DFT results

formula & case & functional & remark & N-Si bond length (min) [Å] & N-Si bond length (max) [Å] \\
\hline
pristine β-Si$_{3}$N$_{4}$(10$\bar{1}$0) & surface N atom (bonded to 3 Si; 2.0 Å below the adsorbate-free surface's top heavy atom) beside reacted acetylacetone (enol) (split into C5H7O2 (on Si) and H (on N)), coverage 0.76 per nm² & r²SCAN+rVV10 & other products may be lower & 1.73 & 1.74 \\